At the r²SCAN+rVV10 level, Fm-3m PtSn2(110) on Pnma LaScO3(100) shows a shortest distance across of 2.10 Å and an interface dipole of 0.991 eV.
At the r²SCAN+rVV10 level, Fm-3m NdSe(100) on F-43m AlSb(110) shows a shortest distance across of 3.17 Å and an interface dipole of -2.11 eV.
According to r²SCAN+rVV10, P63/mmc Ti2AlN(0001) on Pnma K2SO4(001), fit 2 has a shortest distance across of 2.18 Å and an interface dipole of 4.48 eV.
At the r²SCAN+rVV10 level, LaBi(100) [Fm-3m] grown on LuN(100) [Fm-3m] shows a shortest distance across of 2.75 Å and an interface dipole of 0.949 eV.
At the r²SCAN+rVV10 level, La(0001) [P6_3/mmc] grown on Bi2O2S(110) [Pnnm] shows a shortest distance across of 2.34 Å and an interface dipole of 0.517 eV.
According to r²SCAN+rVV10, Imm2 Cu2SnTe3(010) on P212121 BaSiO3(001) has a shortest distance across of 1.93 Å and an interface dipole of 1.47 eV.
At the r²SCAN+rVV10 level, P63/mmc Ti2AlC(0001) on I-42d CuGaTe2(103) shows a shortest distance across of 2.56 Å and an interface dipole of 0.136 eV.
According to r²SCAN+rVV10, Na(110) [Im-3m] grown on Pd7Se4(010) [P2_12_12], lattice match 3 has a shortest distance across of 2.63 Å.
At the r²SCAN+rVV10 level, Ag(111) [Fm-3m] grown on Ca3VN3(010) [Cmcm] shows a shortest distance across of 2.44 Å and an interface dipole of 2.22 eV.
At the r²SCAN+rVV10 level, Pt(111) [Fm-3m] grown on SrCaSn(001) [Pnma] shows a shortest distance across of 2.61 Å and an interface dipole of 3.06 eV.
At the r²SCAN+rVV10 level, ThSe(100) [Fm-3m] grown on SnS(100) [Pnma] shows a shortest distance across of 3.06 Å and an interface dipole of -0.669 eV.
According to r²SCAN+rVV10, Cu(111) [Fm-3m] grown on Al4CO4(110) [Cmc2_1] has a shortest distance across of 1.92 Å and an interface dipole of -0.0106 eV.
At the r²SCAN+rVV10 level, NdTe(100) [Fm-3m] grown on MgO(100) [Fm-3m] shows a shortest distance across of 3.31 Å and an interface dipole of 0.460 eV.
At the r²SCAN+rVV10 level, Cu2GeTe3(010) [Imm2] grown on InP(100) [F-43m], lattice match 2 shows a shortest distance across of 2.23 Å and an interface dipole of -0.858 eV.
According to r²SCAN+rVV10, CoSi(100) [P2_13] grown on MnO2(100) [P4_2/mnm] has a shortest distance across of 1.66 Å and an interface dipole of -2.49 eV.
At the r²SCAN+rVV10 level, CoSi(100) [P2_13] grown on MnO(100) [Fm-3m] shows a shortest distance across of 1.89 Å and an interface dipole of 1.68 eV.